Simulation summary

| Crystal | Symmetry | Method | Split-off energy of the valence edge in r2SCAN [eV] | Spin splitting at the valence edge in r2SCAN [meV] | Linear coefficient of the valence edge's spin splitting in r2SCAN [eV Å] | Share of Rashba's pattern in the valence edge's spins in r2SCAN [%] | Spin splitting at the conduction edge in r2SCAN [meV] |
|---|---|---|---|---|---|---|---|
| chalcopyrite BeSnAs2 | I-42d | r2SCAN with spin-orbit coupling | 0.329 | 0.000 | 0.10 | 0.00 | 0.000 |